First-principles data

crystal; symmetry; system; theory; remark; result; experimental value
C15 CsBi2; -; on the lattice of RbBi2; DFT-LDA; -; bulk modulus B0 40 GPa; -
ordered Si0.5Sn0.5; P63/mmc; -; DFT (PBE); doubtful; structural energy difference relative to the Cm form 64.28 meV per atom; -
Ni3Pt; Pm-3m; on the lattice of Ni3Fe; DFT-LDA; -; "average DOS within approximately ±0.2 eV of the Fermi level 1.809 states/eV per atom; spin polarization around the Fermi energy -31.36 %; max. atomic spin moment ms 0.371 μ_B"; -
LuMg2; Fd-3m; -; DFT (PBE); -; average DOS within approximately ±0.2 eV of the Fermi level 0.916 states/eV per atom; -
ordered Ge0.25Si0.75C; P3m1; -0.75% biaxial strain in the (0001) plane; DFT (PBEsol); -; strain perpendicular to the (0001) plane 0.169 %; -
PbBi2TiO6; R3; -; DFT (PBEsol); -; static dielectric constant κ 42.5; -
8H-SiC; P63mc; +3% biaxial strain in the (10-10) plane, other dimensions held; GFN1-xTB (tight binding); -; effective mass of electrons 0.56 m₀; unstrained SiC (alpha, wurtzite, P63mc): electron mass = 0.6 m_e (300 K)
Sb2GaAs3; P3m1; -; r2SCAN meta-GGA; -; average DOS within approximately ±0.2 eV of the Fermi level 0.198 states/eV per atom; -
Zr2Nb3CN4; Immm; -; PET-OMAD-S (machine-learned potential); -; lowest zone-centre optic mode frequency (negative when imaginary) -36.20 cm^-1; -
Sn4ZnTe5; I4/mmm; -; LAK; -; average DOS within approximately ±0.2 eV of the Fermi level 0.079 states/eV per atom; -
Li2SrGa2; I4/mmm; -; DFT (PBEsol); -; average DOS within approximately ±0.2 eV of the Fermi level 0.311 states/eV per atom; -
InBAs2; P-4m2; -; PET-OMat-S (machine-learned potential); -; E_f 0.19 eV/atom; -
SrIrCd4; Pmma; +1.5% biaxial strain in the (001) plane; DFT (PBEsol); -; "a-axis length 8.661 Å; unit-cell edge length b 4.386 Å; length of lattice vector c 7.370 Å; density 8.654 g/cm³; mean nearest-neighbour distance 2.786 Å; shortest Cd–neighbor distance in the first coordination shell 2.644 Å"; -
MgVPCl; P4/mmm; -2.25% biaxial strain in the (001) plane, other dimensions held; DFT (PBEsol); doubtful; average DOS within approximately ±0.4 eV of the Fermi level 0.649 states/eV per atom; -
ordered Hf0.4Zr0.6O2; I4/mmm; +2.25% biaxial strain in the (001) plane, other dimensions held; DFT (PBE); -; effective mass of electrons 0.91 m₀; -
ordered In0.5Al0.5P; R3m; +2.4% uniaxial strain along [11-20]; r2SCAN meta-GGA; -; cell volume per atom 23.3 Å³/atom; -